Within RPBE//r²SCAN+rVV10, the reaction ScBr2* + F* → Sc vacancy + ScFBr2(g) at a top Sc atom (originally bonded to 6 F) on ScF3(100) at its sixfold site (1.62 nm² cell) (remark: not checked against measurements; includes a rearrangement of the surface; the vacancy's form may be peculiar to r2SCAN+rVV10) is found to have an etch product desorption energy of 3.52 eV.

Within LDA, zinc blende AlN with Dy on 25% of the cation sites (stress-free, one quasi-random Al36Dy12N48 cell) (remark: not checked against measurements) is found to have a unit-cell parameter a of 4.547 Å.